First-principles data

amorphous InGaZnO4 of low density (5.53 g/cm³), Zn atom (bonded to 4 O; 3.48 Å from the defect) at an O vacancy holding two H (charge 0; as two H on metals; the missing O was bonded to 2 In, 1 Ga and 1 Zn; nearest metals Ga at 1.7 Å, Zn at 2.1 Å, In at 2.5 Å, In at 2.8 Å and Ga at 2.9 Å) by r2SCAN meta-GGA (remark: such values missed their lab check; a learned potential made the glass) -> C_Q(⁶⁷Zn) 23.7 MHz, asymmetry parameter η of the electric field gradient tensor 0.58
amorphous GaZnO_x (Ga/Zn = 1/5), Zn atom (bonded to 4 O; 3.75 Å from the defect) at interstitial H (charge -1; as a hydroxyl; nearest metals Zn at 2.4 Å, Zn at 2.4 Å, Zn at 2.6 Å, Zn at 2.6 Å and Zn at 3.3 Å) by LAK on r2SCAN geometries (remark: such values missed their lab check; a learned potential made the glass; it may ionize in a larger cell; metals trap two of the electrons, and in HSE06 such forms are almost never as stable as charge +1; includes a lasting rearrangement of the glass) -> C_Q(⁶⁷Zn) 18.1 MHz